Calculated properties

triclinic GeO$_4$Si (space group P1, no. 1), P1 order with 50% unlike pairs
functional: PBE
calculated band gap: 4.02 eV